Simulation summary

r²SCAN gives the 11 non-hydroxyl O atoms (those within 4 Å of the defect) at interstitial H (charge -1; as a hydroxyl; nearest metals Ga at 2.5 Å, Ga at 2.6 Å, Zn at 2.6 Å, Ga at 2.8 Å and Zn at 2.9 Å) in a-InGaZnO4 model prepared by cooling at 270 K/ps (remark: not checked against measurements; a learned potential made the glass; it may ionize in a larger cell; metals trap two of the electrons, and in HSE06 such forms are almost never as stable as charge +1; without the cell's charged background, about 0.2 eV higher per unit of positive charge) an initial-state ⟨E_B(defect) − E_B(no defect)⟩ for the O 1s level of the same atoms of 0.08 eV.